Crystal; Space group; System; Functional; Remark; Result
tetragonal molybdenum disilicide; I4/mmm; Mo-site Na, rich limits set by the pure elements or spontaneous vacancies, ignoring other compounds; optB86b-vdW on r2SCAN geometries; "not checked against measurements; may not be converged with the cell's size"; "solution energy (Mo-rich, Na from bulk Na) 4.50 eV; solution energy (Si-rich, Na from bulk Na) 3.12 eV"
first transition state in the aqueous cleavage of the Si-Si bond of Si(OH)3-SiH3 (a cluster model of silicon) by HF2⁻; -; "2 further explicit waters, etchant at 1 mol/L, associative path; at this point: Si-F forms"; B3LYP-D4/C-PCM; -; "Si-Si distance (bond to the leaving group) 2.331 Å; magnitude of the imaginary frequency 119 cm-1; Si-F distance (forming bond) 2.230 Å; angle between the forming bond and the bond to the leaving group 75 degrees"